r2SCAN run on ditantalum nitride (P-31m, trigonal), Ag impurity, rich limits set by the pure elements or spontaneous vacancies, ignoring other compounds (remark: this method missed its lab check) finished: equilibrium activation energy for diffusion by the Ta vacancy mechanism, relative to its most stable site (Ta-rich limit) = 6.17 eV, equilibrium activation energy Q for diffusion via Ta vacancies in the N-rich limit, measured from its lowest-energy site = 4.63 eV
optB86b-vdW on r2SCAN geometries run on tantalum carbide (Fm-3m, cubic), Ni impurity, rich limits set by the pure elements or spontaneous vacancies, ignoring other compounds (remark: the same calculation in r2SCAN missed its lab check; this route is in doubt) finished: equilibrium activation energy for diffusion by the Ta vacancy mechanism, relative to its most stable site (Ta-rich limit) = 8.18 eV, equilibrium activation energy Q for diffusion via Ta vacancies in the C-rich limit, measured from its lowest-energy site = 6.43 eV
optB86b-vdW on r2SCAN geometries run on tantalum hemicarbide (P-3m1, trigonal), Ru impurity, rich limits set by the pure elements or spontaneous vacancies, ignoring other compounds (remark: the same calculation in r2SCAN missed its lab check; this route is in doubt) finished: equilibrium activation energy for diffusion by the Ta vacancy mechanism, relative to its most stable site (Ta-rich limit) = 7.90 eV, equilibrium activation energy Q for diffusion via Ta vacancies in the C-rich limit, measured from its lowest-energy site = 6.90 eV